DFT results

LiSrP (P6_3/mmc)
functional: DFT-r2SCAN
lattice parameter a: 4.374 Å
c: 8.049 Å

NbIrCu4 (F-43m), substitutional palladium on the copper site (Pd_{Cu}), on 1 of 16 sublattice sites
functional: HISS
N(E) within ~0.4 eV of EF: 0.271 states/eV per atom

BeZn2S3 (Imm2), substitutional copper on the beryllium site (Cu_{Be}), on 1 of 5 sublattice sites
functional: DSH
theoretical occupied-unoccupied gap: 3.583 eV
cell spin magnetic moment: 1 μ_B
largest atomic spin magnetic moment: 0.842 μ_B

HfNb2WN2 (P4mm), substitutional sulfur on the nitrogen site (S_{N}) (next to 4 Hf, 1 Nb and 1 W), on 1 of 8 sublattice sites
functional: DFT-r2SCAN
energy of substitution: 2.41 eV

Ta3Cu2 (I4/mmm), neutral tantalum monovacancy (V_{Ta}) (9-fold site), periodic cell with 25 atoms
functional: optB86b-vdW
N(E) within ~0.4 eV of EF: 0.681 states/eV per atom

La2InBi5 (Cmmm), substitutional lead on the indium site (Pb_{In}), on 1 of 4 sublattice sites
functional: BEEF-vdW
N(E) within ~0.4 eV of EF: 0.619 states/eV per atom

LaYCu2O4 (P-3m1)
functional: DFT-HSE06
lattice parameter a: 3.685 Å
c: 11.38 Å
density: 5.196 g/cm³
average nearest-neighbor distance: 1.951 Å
minimum atomic pair distance r_min: 1.812 Å

ScZrN2 (R-3m)
functional: PET-OMAD-S (machine-learned potential)
bulk modulus B: 223 GPa

BeTi (Pm-3m), neutral titanium antisite on the beryllium site (Ti_{Be}), 64-atom supercell, Be-rich conditions
functional: DFT-r2SCAN
E_form: 2.03 eV

NiBF5 (C2/c), substitutional chlorine on the fluorine site (Cl_{F}) (site 1 of 3), on 1 of 20 sublattice sites
functional: BEEF-vdW
remark: not the ground state
cell spin magnetic moment: 8 μ_B
largest atomic spin magnetic moment: 1.751 μ_B

Rh3Pt4Pd (C2/m)
functional: AM05
N(E) within ~0.4 eV of EF: 1.627 states/eV per atom

Bi2Sb2S3Se3, 2D sheet
functional: PBEsol+D3(BJ)
remark: doubtful
EA: 4.37 eV

Sc3Zn4Al2 (C2/m)
functional: BEEF-vdW
remark: doubtful: it includes the strain energy of another functional's geometry
formation energy from the elements: -0.40 eV/atom

wurtzite-derived CdGeN2 (010) surface, 13.7 Å thick layer
functional: DFT-HSE06
average nearest-neighbor distance: 1.925 Å
z_max − z_min of the slab's atomic positions: 12.61 Å
minimum atomic pair distance r_min: 1.756 Å

IrCo5 (010) surface (Cm), 5.1 Å thick layer
functional: DFT-PBEsol
theoretical Eg: 0.00 eV

Y8Ge5Sn (I-4), neutral germanium monovacancy (V_{Ge}) (site 1 of 2), periodic cell with 28 atoms
functional: DFT-HSE06
N(E) within ~0.4 eV of EF: 0.484 states/eV per atom